Calculated properties

At the r2SCAN on HSE06 geometries level, arsenic replacing zirconium in baddeleyite (zirconium dioxide) (charge -2, spin 1/2, about C1 symmetry, nucleus: Zr with 7 O at 2.06 to 2.28 Å, 3.16 Å from the atom with the most spin) (remark: this charge is never the stable one; the isotropic part is numerically unsure by about 3 MHz; the isotropic part lacks core polarization; in a test radical the isotropic part was over 25% off the all-electron value) shows a ⁹¹Zr isotropic hyperfine coupling constant of 6.30 MHz.